DFT results

Formula & Space group & Method & Volume [Å³/atom] \\
\hline
Sn$_2$NiF$_6$ & P$\bar{3}$ & rVV10 & 13.7 \\